Computed values

DFT (r2SCAN) gives a random alloy of Sc5Ge2.25Si0.75 (space group P63/mcm) a volume per atom of 20.0 Å3/atom.

r2SCAN+rVV10 predicts that AgBi2O3F (space group P21/m) has a volume per atom of 16.0 Å3/atom.

r2SCAN+rVV10 gives BiSb7Te12 (space group C2/m) a volume per atom of 33.1 Å3/atom.

DFT (r2SCAN) gives a random alloy of AgAl0.9Ga0.1O2 (space group R-3m) a volume per atom of 11.1 Å3/atom.